{"compound": "low-density a-InGaZnO4 (ρ = 4.75 g/cm³)", "system": "In atom (bonded to 5 O; to 6 O without the defect; 2.56 Å from the defect) at an O vacancy (charge +2; the missing O was bonded to 3 In and 1 Ga; nearest metals In at 2.4 Å, In at 2.6 Å, Ga at 2.7 Å, In at 3.0 Å and Zn at 3.6 Å)", "method": "r2SCAN meta-GGA", "remark": "such values missed their lab check, which had only other elements; a learned potential made the glass; the structure isn't a minimum in HSE06; includes a lasting rearrangement of the glass", "indium-115 quadrupolar coupling C_Q [MHz]": 134, "EFG asymmetry parameter η": 0.68}